formula  case  functional  remark  result
bare (110)-oriented molybdenum surface  C atom (in CO; bonded to O, and to 3 Mo of the surface) of the adsorbed product of the step Ru(dmbd)(CO)3 → Ru(dmbd)(CO)2* + CO* (dmbd = 2,3-dimethylbutadiene), θ = 0.89 nm⁻²  r2SCAN+rVV10  the product may have lower forms  bonded C–O distance 1.28 angstrom; shortest adsorbate–surface C–Mo distance 1.97 angstrom; longest C–Mo(surf) bond length 2.36 angstrom; height along the surface normal, measured from the adsorbate-free slab's topmost heavy atom 1.4 angstrom
F-terminated Si(100)-(2×1) (one F per dimer atom)  C atom (in C7H5CoO2; bonded to O and Co) of reacted CoCp(CO)2 (inserted into a surface Si-Si bond), θ = 0.85 nm⁻²  r2SCAN+rVV10  other products may be lower  bonded C–O distance 1.15 angstrom; bonded C–Co distance 1.74 angstrom; height along the surface normal, measured from the adsorbate-free slab's topmost heavy atom 1.4 angstrom
amorphous SiO<sub>2</sub> surface at a coverage of 4.1 OH per nm²  C atom (in a molecule with no bond to the surface; bonded to O and W; one of 6 alike) of intact adsorbed W(CO)6, θ = 0.69 nm⁻²  r2SCAN+rVV10  one small patch, and a learned potential made the glass; the surface is metastable, as it has a lower form  bonded C–O distance 1.14 angstrom; bonded C–W distance 2.06 angstrom; height along the surface normal, measured from the adsorbate-free slab's topmost heavy atom -1.2 angstrom
clean α-Al<sub>2</sub>O<sub>3</sub>(0001) surface  C atom (in C5H7O2; bonded to O and 2 C; one of 2 alike) of reacted acetylacetone (enol) (split into C5H7O2 (on Al) and H (on O)), θ = 0.73 nm⁻²  r2SCAN+rVV10  other products may be lower  bonded C–O distance 1.28 angstrom; smallest bonded C–C distance 1.41 angstrom; length of the longest carbon–carbon bond 1.49 angstrom; height along the surface normal, measured from the adsorbate-free slab's topmost heavy atom 2.7 angstrom
gaseous acetone  C atom (bonded to O and 2 C), one molecule in free space  r2SCAN+rVV10  -  bonded C–O distance 1.21 angstrom; C-C bond distance 1.51 angstrom
bare RuAl(110)  C atom (bonded to O and Mo, and to 2 Ru of the surface) of intact adsorbed Mo(CO)6, coverage 1.00 per nm²  r2SCAN+rVV10  at best metastable, as a reacted form is lower  bonded C–O distance 1.23 angstrom; bonded C–Mo distance 2.39 angstrom; shortest adsorbate–surface C–Ru distance 1.93 angstrom; longest C–Ru(surf) bond length 2.30 angstrom; height along the surface normal, measured from the adsorbate-free slab's topmost heavy atom 1.6 angstrom
bare (110)-oriented tungsten surface  C atom (bonded to O and 2 C, and to W of the surface; one of 2 alike) of intact adsorbed hexafluoroacetylacetone (enol), θ = 0.88 nm⁻²  r2SCAN+rVV10  -  bonded C–O distance 1.41 angstrom; smallest bonded C–C distance 1.47 angstrom; length of the longest carbon–carbon bond 1.51 angstrom; adsorbate–substrate bond distance d(C–W) 2.28 angstrom; height along the surface normal, measured from the adsorbate-free slab's topmost heavy atom 2.1 angstrom
bare (0001)-oriented ruthenium surface  C atom (bonded to O, and to Ru of the surface) of intact adsorbed CO, θ = 0.99 nm⁻²  r2SCAN+rVV10  -  bonded C–O distance 1.15 angstrom; adsorbate–substrate bond distance d(C–Ru) 1.88 angstrom; height along the surface normal, measured from the adsorbate-free slab's topmost heavy atom 2.0 angstrom